BaAg [Pm-3m]
functional: r²SCAN
mean Bader effective charge QB of Ba: 1.14 e
mean Bader effective charge QB of Ag: -1.14 e

CaSr2Ba3O6 [C2/m]
functional: r²SCAN
mean Bader effective charge QB of Ba: 1.46 e
mean Bader effective charge QB of Sr: 1.55 e
mean Bader effective charge QB of Ca: 1.56 e
mean Bader effective charge QB of O: -1.50 e

SnCoFeHf [F-43m]
functional: r²SCAN
mean Bader effective charge QB of Hf: 1.37 e
mean Bader effective charge QB of Fe: -0.56 e
mean Bader effective charge QB of Co: -0.64 e
mean Bader effective charge QB of Sn: -0.18 e

Pr(NO3)3·6H2O [P-1]
functional: r2SCAN+rVV10
mean Bader effective charge QB of N: 0.89 e
mean Bader effective charge QB of H: 0.64 e
mean Bader effective charge QB of Pr: 2.37 e
mean Bader effective charge QB of O: -0.85 e

SnZr2 [P4/nmm]
functional: r²SCAN
mean Bader effective charge QB of Zr: 0.92 e
mean Bader effective charge QB of Sn: -1.84 e

CaSi [P2_12_12_1]
functional: r²SCAN
mean Bader effective charge QB of Ca: 1.33 e
mean Bader effective charge QB of Si: -1.33 e

BaSeO4 [I4_1/a]
functional: r²SCAN
mean Bader effective charge QB of Ba: 1.72 e
mean Bader effective charge QB of Se: 2.99 e
mean Bader effective charge QB of O: -1.18 e

C30H22N4O8 [P-1]
functional: r2SCAN+rVV10
mean Bader effective charge QB of C: 0.36 e
mean Bader effective charge QB of H: 0.22 e
mean Bader effective charge QB of O: -1.26 e
mean Bader effective charge QB of N: -1.36 e